With r²SCAN+rVV10, we obtain for the (001) facet of Cu2CdGeTe2Se2 (C2) (top layer half a layer of Cd, then Te) an E_surf of 0.59 J/m^2.

With r2SCAN, we obtain for the (001) facet of Ti5C4N (Immm) (top layer half a layer of TiN, then TiC) an E_surf of 2.44 J/m^2.

Calculations on the (110) facet of BiPtTe (P213) (top layer Bi, then BiPt2Te) with r²SCAN+rVV10 yield an E_surf of 0.81 J/m^2.

With r2SCAN, we obtain for the (001) facet of BaIr2Si2 (P21/c) (top layer half a layer of Ba, then Ir, Si, Ir, Si, Si, Ir, Si, Ir, 2 Ba and Ir) an E_surf of 1.29 J/m^2.

With r2SCAN, we obtain for the (110) facet of C11b tungsten disilicide (top layer WSi2, then WSi2) an E_surf of 2.44 J/m^2.

Calculations on the (11-20) facet of Ca4Ag3Sn (R-3m) (top layer Ca4Ag3Sn, then Ca4Ag3Sn) with r2SCAN yield an E_surf of 0.69 J/m^2.

Calculations on the (100) facet of GeSeS (P21/c) (top layer SeS, then Ge) with r²SCAN+rVV10 yield an E_surf of 0.13 J/m^2.

Calculations on the (001) facet of trirutile cobalt tantalate (top layer half a layer of CoO2, then TaO2) with r²SCAN+U yield an E_surf of 1.43 J/m^2.

With r2SCAN, we obtain for the (100) facet of Sc4CON2 (I4/mmm) (top layer Sc4CON2, then Sc4CON2) an E_surf of 1.33 J/m^2.

With r2SCAN, we obtain for the (10-1) facet of MgTi2O2(PO4)2 (P21/c) (top layer O, then O, O, half a layer of P, O, O and Ti) an E_surf of 1.29 J/m^2.

Calculations on the (100) facet of C6H12N2NiO6 (P21) (top layer H (out of CH2), then half a layer of H, OH (out of COH), C (out of COH), half a layer of H, CH (out of CH2), C, H and N) with r²SCAN+U+rVV10 yield an E_surf of 0.22 J/m^2.

Calculations on the (100) facet of SrPd2Al9 (I41/amd) (top layer half a layer of SrPdAl, then 2 Al) with r2SCAN yield an E_surf of 0.95 J/m^2.

Calculations on the (010) facet of silver metagermanate (P212121) (top layer Ag, then O and AgGe) with r2SCAN yield an E_surf of 0.77 J/m^2.

Calculations on the (101) facet of AgCu2MnSe4 (I-42m) (top layer half a layer of Ag, then Se) with r2SCAN yield an E_surf of 0.38 J/m^2.

With r2SCAN, we obtain for the (010) surface of NpPt (Cmcm) (ending in Np over Pt) an E_surf of 1.04 J/m^2.

Calculations on the (001) facet of ZnSnBi2 (I-42d) (top layer half a layer of Bi, then ZnSn) with r²SCAN+rVV10 yield an E_surf of 0.63 J/m^2.

With r²SCAN+rVV10, we obtain for the (111) facet of lead(II) sulfide (Cmcm) (top layer PbS, then PbS) an E_surf of 0.41 J/m^2.

Calculations on the (0001) surface of SrBi2Te4 (R-3m) (ending in Te over Bi) with r²SCAN+rVV10 yield an E_surf of 0.15 J/m^2.

Calculations on the (001) facet of MoSbOF9 (P21/c) (top layer half a layer of F, then half a layer of F and O) with r²SCAN+rVV10 yield an E_surf of 0.13 J/m^2.

With r2SCAN, we obtain for the (123) facet of Mg5In6Sn (Immm) (top layer Mg5In6Sn, then Mg5In6Sn) an E_surf of 0.47 J/m^2.

With r2SCAN, we obtain for the (10-11) facet of KTe3O6F (R-3) (top layer O, then Te2O2F) an E_surf of 0.48 J/m^2.

Calculations on the (100) facet of Heusler Pd2MnGe (Fm-3m) (top layer half a layer of Pd, then MnGe) with r2SCAN yield an E_surf of 1.40 J/m^2.

With r2SCAN, we obtain for the (10-1) facet of double perovskite Sr2CaTeO6 (top layer O, then O) an E_surf of 1.36 J/m^2.

With r2SCAN, we obtain for the (10-11) facet of hexagonal beryllium nitride (top layer half a layer of N, then 2 Be) an E_surf of 1.88 J/m^2.

Calculations on the (001) facet of Cu2AuGaTe4 (I-42m) (top layer half a layer of Cu, then 2 Te) with r²SCAN+rVV10 yield an E_surf of 0.50 J/m^2.

Calculations on the (100) surface of BaAg2SiSe4 (I-42m) (ending in 2 Se over BaAg2Si) with r²SCAN+rVV10 yield an E_surf of 0.44 J/m^2.

Calculations on the (011) surface of MnP-type PdSi (Pnma) (ending in Si over Pd) with r2SCAN yield an E_surf of 1.18 J/m^2.

With r2SCAN, we obtain for the (10-11) facet of CaNi2Si (P63/mmc) (top layer half a layer of Si, then Ni) an E_surf of 1.68 J/m^2.

With r²SCAN+rVV10, we obtain for the (011) facet of antimony sulfide (P21/m) (top layer 2 Sb, then S) an E_surf of 0.28 J/m^2.

With r2SCAN, we obtain for the (0001) facet of nickel nitride (P6322) (top layer half a layer of N, then 3 Ni) an E_surf of 2.01 J/m^2.

With r²SCAN+rVV10, we obtain for the (011) facet of Y2Se2S (Immm) (top layer Se, then Y) an E_surf of 0.54 J/m^2.

With r2SCAN, we obtain for the (10-12) facet of ScZr2N3 (P-3m1) (top layer ScZr2N3, then ScZr2N3) an E_surf of 1.55 J/m^2.